Calculated properties

In7NAs3Bi3 in R3m, on the lattice of In7NAs3Sb3 by DFT (r2SCAN) => mean distance to the nearest neighbour 2.587 Å, mean distance from the Bi site to its 4 nearest neighbours 2.816 Å
Ga4NP2As in Pmm2, on the lattice of Al4NP2As by hybrid DFT (HSE06) => mean distance to the nearest neighbour 2.233 Å, mean distance from the Ga site to its first shell of neighbours 2.246 Å
coesite (silica) in C2/c, -2.4% uniaxial strain along [001], other dimensions held by hybrid DFT (HSE06) => mean distance to the nearest neighbour 1.606 Å, shortest distance from Si to its first shell of neighbours 1.595 Å, longest distance from Si to its first shell of neighbours 1.620 Å
GeSi4C5 in Cm, on the lattice of SnSi4C5 by DFT (r2SCAN) => mean distance to the nearest neighbour 1.928 Å, mean distance from the Ge site to its 4 nearest neighbours 2.006 Å
Cr3Pb2As2O2 in I-4m2, -3% biaxial strain in the (001) plane, other dimensions held by DFT (PBEsol) => mean distance to the nearest neighbour 2.292 Å, shortest distance from Pb to its first shell of neighbours 2.595 Å, longest distance from Pb to its first shell of neighbours 2.751 Å
ZrSe3 in P21/m, +1.6% uniaxial strain along [001], other dimensions held by HSE06+D3 => mean distance to the nearest neighbour 2.530 Å, shortest distance from Zr to its first shell of neighbours 2.725 Å, longest distance from Zr to its first shell of neighbours 2.872 Å
PbAu3La4 in Pmm2, on the lattice of La4Au3Ge by DFT (r2SCAN) => mean distance to the nearest neighbour 3.078 Å, mean distance from the Pb site to its 9 nearest neighbours 3.224 Å
dichromium boride in Fddd, +3.6% biaxial strain in the (001) plane, other dimensions held by DFT (r2SCAN) => mean distance to the nearest neighbour 2.211 Å, shortest distance from B to its first shell of neighbours 2.179 Å, longest distance from B to its first shell of neighbours 2.256 Å
Nb3Al in Immm, on the lattice of AlW3 by DFT (r2SCAN) => mean distance to the nearest neighbour 2.675 Å, mean distance from the Nb site to its first shell of neighbours 2.861 Å
Na2H4InO4Br in P4/nmm, on the lattice of Na2H4InO4Cl by hybrid DFT (HSE06) => mean distance to the nearest neighbour 1.417 Å, mean distance from the Br site to its 4 nearest neighbours 2.416 Å
AlScSi2 in P-3m1, on the lattice of LaAlSi2 by DFT (PBEsol) => mean distance to the nearest neighbour 2.602 Å, mean distance from the Sc site to its 12 nearest neighbours 3.208 Å
Mo15Ru in Pm-3m, on the lattice of Ta15Ru by DFT (r2SCAN) => mean distance to the nearest neighbour 2.837 Å, mean distance from the Mo site to its first shell of neighbours 2.972 Å
monoclinic Cu2SiS3 in Cc, +1.8% shear strain between [100] and [010] by hybrid DFT (HSE06) => mean distance to the nearest neighbour 2.178 Å, shortest distance from Si to its first shell of neighbours 2.089 Å, longest distance from Si to its first shell of neighbours 2.237 Å
InAlNi2 in Pmma, +1.2% shear strain between [010] and [100] by DFT (r2SCAN) => mean distance to the nearest neighbour 2.466 Å, shortest distance from Al to its first shell of neighbours 2.397 Å, longest distance from Al to its first shell of neighbours 2.945 Å
orthorhombic perovskite strontium molybdate(IV) in Imma, +4.5% shear strain between [100] and [001] by DFT (r2SCAN) => mean distance to the nearest neighbour 2.122 Å, shortest distance from O to its first shell of neighbours 1.950 Å, longest distance from O to its first shell of neighbours 2.030 Å
GaAlNa4F10 in C2/m, +3.6% shear strain between [100] and [010] by DFT (r2SCAN) => mean distance to the nearest neighbour 1.952 Å, shortest distance from Ga to its first shell of neighbours 1.884 Å, longest distance from Ga to its first shell of neighbours 1.905 Å